Simulation summary

Task: estimate the r2SCAN result for the Sn_Hf defect in m-HfO₂ (net spin 0 μB at charge 0 and 1 μB at charge -1) (remark: one charge is never the lowest (negative U)).
Answer: mass-weighted displacement ΔQ between the charge states (0/-1) 1.90 amu^½ Å and largest displacement of an atom between the charge states (0/-1) 0.17 Å

Q: What does DD-r²SCAN give for the Sn_Si-Mg_Si complex in quartz (SiO₂) [No. 154] (net spin 0 μB at charge 0 and 1 μB at charge -1) (remark: it has rearranged away from the named sites)?
A: The mass-weighted displacement ΔQ between the charge states (0/-1) is 10.47 amu^½ Å and the largest displacement of an atom between the charge states (0/-1) is 0.99 Å.

Task: estimate the DD-r²SCAN result for the V_Si-F_C complex in 4H-SiC (on the hexagonal site of C and the quasi-cubic site of Si, net spin 1 μB at charge 0 and 0 μB at charge -1).
Answer: mass-weighted displacement ΔQ between the charge states (0/-1) 0.76 amu^½ Å and largest displacement of an atom between the charge states (0/-1) 0.07 Å

Q: What does DD-r²SCAN give for Sb on Si's site in beta-Si3N4 [P63/m] (net spin 1 μB at charge -2 and 0 μB at charge -3) (remark: it has rearranged away from the named sites)?
A: The mass-weighted displacement ΔQ between the charge states (-2/-3) is 4.45 amu^½ Å and the largest displacement of an atom between the charge states (-2/-3) is 0.74 Å.

Task: estimate the HSE06 result for the Si_N defect in wurtzite AlN [No. 186] (net spin 0 μB at charge +5 and 1 μB at charge +4, in a metastable form at charge +4) (remark: the same atoms are lower as another defect; it has rearranged away from the named sites; one charge is never the lowest (negative U); an unsure charge correction).
Answer: mass-weighted displacement ΔQ between the charge states (+5/+4) 7.10 amu^½ Å and largest displacement of an atom between the charge states (+5/+4) 0.93 Å

Q: What does HISS give for the V_N-Si_Ga complex in wurtzite GaN (net spin 1 μB at charge +3 and 0 μB at charge +2, in a metastable form at charge +3) (remark: one charge is never the lowest (negative U); the pair isn't bound at some charges)?
A: The mass-weighted displacement ΔQ between the charge states (+3/+2) is 3.02 amu^½ Å and the largest displacement of an atom between the charge states (+3/+2) is 0.30 Å.

Q: What does DD-r²SCAN give for the V_O defect in sinoite (Si₂N₂O) (net spin 0 μB at charge +2 and 1 μB at charge +1) (remark: one charge is never the lowest (negative U))?
A: The mass-weighted displacement ΔQ between the charge states (+2/+1) is 4.18 amu^½ Å and the largest displacement of an atom between the charge states (+2/+1) is 0.50 Å.

Task: estimate the r2SCAN result for Rh on Zr's site in monoclinic ZrO2 [P21/c] (net spin 1 μB at charge -4 and 0 μB at charge -5, in a metastable form at charge -4) (remark: one charge is never the lowest (negative U); it has rearranged away from the named sites).
Answer: mass-weighted displacement ΔQ between the charge states (-4/-5) 7.05 amu^½ Å and largest displacement of an atom between the charge states (-4/-5) 0.67 Å

Task: estimate the HSE06 result for the As_O defect in beta-Ga₂O₃ (on the O site with 3 Ga neighbours at a mean 1.91 Å, net spin 0 μB at charge +1 and 1 μB at charge 0, in a metastable form at charge +1) (remark: one charge is never the lowest (negative U)).
Answer: mass-weighted displacement ΔQ between the charge states (+1/0) 4.96 amu^½ Å and largest displacement of an atom between the charge states (+1/0) 0.71 Å

Task: estimate the r2SCAN result for the Tcᵢ defect in diamond cubic Si [No. 227] (net spin 0 μB at charge +1 and 1 μB at charge 0).
Answer: mass-weighted displacement ΔQ between the charge states (+1/0) 0.39 amu^½ Å and largest displacement of an atom between the charge states (+1/0) 0.01 Å

Q: What does r2SCAN give for interstitial O in alpha-Al2O3 [R-3c] (net spin 1 μB at charge +1 and 0 μB at charge 0)?
A: The mass-weighted displacement ΔQ between the charge states (+1/0) is 4.03 amu^½ Å and the largest displacement of an atom between the charge states (+1/0) is 0.58 Å.

Q: What does HSE06 give for the V_O defect in hexagonal La₂O₃ [No. 164] (on the O site with 6 La neighbours at a mean 2.73 Å, net spin 0 μB at charge +2 and 1 μB at charge +1, in a metastable form at charge +2)?
A: The mass-weighted displacement ΔQ between the charge states (+2/+1) is 4.05 amu^½ Å and the largest displacement of an atom between the charge states (+2/+1) is 0.23 Å.

Task: estimate the DD-r²SCAN result for the V_Si defect in HfSiO₄ [No. 141] (net spin 2 μB at charge 0 and 1 μB at charge -1) (remark: the same atoms are lower as another defect).
Answer: mass-weighted displacement ΔQ between the charge states (0/-1) 3.22 amu^½ Å and largest displacement of an atom between the charge states (0/-1) 0.32 Å

Task: estimate the HSE06 result for interstitial H near the interface of pseudomorphic Si0.5Ge0.5 on Si(001) (8.1 Å into the Si0.5Ge0.5 from interface 1, bonded to 1 Ge + 1 Si at charge +1, bonded to 1 Si at charge -1) (remark: one site in one model; a metastable level; this method missed its lab check; includes rebonding).
Answer: mass-weighted displacement ΔQ between the charge states (+1/0) 6.8 amu^½ Å

Q: What does r2SCAN give for the Pt_Hf defect in ordered Hf₀.₅Zr₀.₅O₂ [No. 7] (net spin 1 μB at charge -1 and 0 μB at charge -2, in a metastable form at charge -2)?
A: The mass-weighted displacement ΔQ between the charge states (-1/-2) is 3.92 amu^½ Å and the largest displacement of an atom between the charge states (-1/-2) is 0.60 Å.

Q: What does HISS give for Hg on Si's site in zinc-blende SiGe [F-43m] (an ordered alloy, net spin 2 μB at charge 0 and 1 μB at charge -1) (remark: the spin is unsure)?
A: The mass-weighted displacement ΔQ between the charge states (0/-1) is 2.39 amu^½ Å and the largest displacement of an atom between the charge states (0/-1) is 0.11 Å.

Q: What does HISS give for the Re_Ga defect in ZnGaInO₄ [No. 10] (with its cations ordered, net spin 1 μB at charge +3 and 2 μB at charge +2)?
A: The mass-weighted displacement ΔQ between the charge states (+3/+2) is 2.17 amu^½ Å and the largest displacement of an atom between the charge states (+3/+2) is 0.09 Å.

Task: estimate the HSE06 result for oxygen vacancy (V_O) in the vicinity of the SiO₂/Si(110) interface (4.7 Å into the amorphous SiO2 from interface 2, at a site bonded to 2 Si) (remark: one site in one model; a metastable level; this method missed its lab check; includes rebonding).
Answer: mass-weighted displacement ΔQ between the charge states (+2/+1) 8.1 amu^½ Å

Task: estimate the HSE06 result for oxygen vacancy (V_O) close to the interface between amorphous Al₂O₃ and amorphous InGaZn₄O₇ (1.0 Å into the amorphous InGaZn4O7 from interface 1, at a site bonded to 1 Al + 2 Ga + 1 Zn) (remark: one site in one model; one charge is only metastable; the glass itself may hold the carrier; not converged with the cell's size; a lower structure may be missing; this method missed its lab check; includes rebonding).
Answer: mass-weighted displacement ΔQ between the charge states (+2/0) 25.5 amu^½ Å